compound; space group; method; remark; highest zone-center phonon [cm-1]
GeS2Sn; R-3m, no. 166; LDA; without LO-TO splitting; 253